Computed values

Task: estimate the HSE06@PBE result for the (0001) surface of corundum-type In2O3 (R-3c) (4.8 Å film).
Answer: valence band maximum below the vacuum level 6.75 eV
In the lab, In2O3 (Ia-3) shows an ionisation energy of 8.15 eV.

Task: estimate the GGA-PBEsol result for the (11-20) face of Ga1 In1 N1 Sb1 (R3m) (3.9 Å film).
Answer: valence band maximum below the vacuum level 5.11 eV

Task: estimate the GGA-PBE result for the (010) face of Ge5 S1 Te4 (Cm) (6.2 Å film).
Answer: valence band maximum below the vacuum level 4.97 eV

Q: What does r²SCAN+rVV10 give for a neutral Se vacancy in a sheet of Ga1 In1 Se1 Te1 (36-atom cell) (remark: doubtful)?
A: The valence band maximum below the vacuum level is 5.16 eV.

Task: estimate the GGA-PBE result for the (110) face of zinc-blende InP (F-43m) (10.5 Å film).
Answer: valence band maximum below the vacuum level 5.19 eV
Experimentally, it has an ionisation energy of 5.68 eV (single crystal, (110) face, photoelectric threshold).

Q: What does HSE06@PBE give for a sheet of B4N3P (R-3m) (3 layers) (remark: doubtful)?
A: The valence band maximum below the vacuum level is 6.52 eV.

Q: What does LDA give for an ultrathin sheet of tetragonal LaOBiS<sub>2</sub> (1 layer)?
A: The valence band maximum below the vacuum level is 5.38 eV.

Q: What does LDA give for the (001) surface of alpha-cristobalite SiO2 (P41212) (10.7 Å film)?
A: The valence band maximum below the vacuum level is 8.39 eV.
In the lab, SiO2 (amorphous) shows an ionisation energy of 9.4 eV.

Q: What does r²SCAN+D3(BJ) give for an ultrathin sheet of beta-GaS (3 layers)?
A: The valence band maximum below the vacuum level is 6.11 eV.
Measurements on GaS (P63/mmc) find an ionisation energy of 6.5 eV.

Task: estimate the GGA-PBE result for the (11-20) face of Cd2 Se1 Te3 Zn2 (R3m) (6.7 Å film).
Answer: valence band maximum below the vacuum level 5.35 eV

Task: estimate the PBE+D3 result for an ultrathin sheet of Cl1 In1 O1 (Pmmn) (2 layers).
Answer: valence band maximum below the vacuum level 7.73 eV

Task: estimate the LDA result for an ultrathin sheet of rhombohedral Bi<sub>2</sub>Se<sub>3</sub> (3 layers).
Answer: valence band maximum below the vacuum level 5.82 eV

Q: What does r²SCAN give for the (11-20) surface of CuPt-ordered GaAlAs2 (R3m) (10.1 Å film)?
A: The valence band maximum below the vacuum level is 5.41 eV.

Q: What does PBE+D3(BJ) give for the (010) face of Ge2 N2 O1 (Cmc2<sub>1</sub>) (8.8 Å film)?
A: The valence band maximum below the vacuum level is 6.58 eV.

Q: What does optB88-vdW give for the (001) face of hydrophilite (CaCl<sub>2</sub>) (10.3 Å film)?
A: The valence band maximum below the vacuum level is 6.76 eV.

Q: What does r²SCAN give for the (111) surface of vacancy-ordered double perovskite Rb2SnBr6 (Fm-3m) (6.1 Å film)?
A: The valence band maximum below the vacuum level is 6.69 eV.

Q: What does GGA-PBEsol give for the (100) face of Al1 As5 Ga4 (Imm2) (8.1 Å film)?
A: The valence band maximum below the vacuum level is 5.07 eV.

Task: estimate the GGA-PBEsol result for the (11-20) surface of LuF3 (P-3m1) (7.7 Å film).
Answer: valence band maximum below the vacuum level 8.75 eV

Q: What does GGA-PBEsol give for the (10-11) face of A-type Lu<sub>2</sub>O<sub>3</sub> (8.1 Å film)?
A: The valence band maximum below the vacuum level is 5.53 eV.

Q: What does HSE06+D3(BJ) give for the (010) face of As1 Li1 Se2 (Cc) (10.8 Å film)?
A: The valence band maximum below the vacuum level is 5.60 eV.

Q: What does HSE06 give for the (11-20) face of Hg1 Se2 Zn1 (P3m1) (8.3 Å film)?
A: The valence band maximum below the vacuum level is 6.18 eV.

Q: What does HSE06@PBE give for the (11-20) face of Cd1 Hg1 S2 (P3m1) (6.2 Å film)?
A: The valence band maximum below the vacuum level is 6.54 eV.

Q: What does HSE06@PBE give for the (001) face of Bi1 Cd1 Cl1 S2 (Pnma) (6.3 Å film)?
A: The valence band maximum below the vacuum level is 6.11 eV.

Q: What does PBE+D3 give for an ultrathin sheet of Ga2 S1 Se1 (P3m1) (1 layer) (remark: doubtful)?
A: The valence band maximum below the vacuum level is 6.01 eV.